Computed values

compound & space group & theory & result \\
\hline
AgZnGaS₃ & #21 & r²SCAN & density ρ 4.51 g/cm³; energy above the convex hull of competing phases 34 meV per atom; crystal binding energy relative to isolated atoms 3.37 eV per atom \\
Pt₃Cu₄Zn & #47 & r²SCAN & net magnetization 0.00 μB/atom \\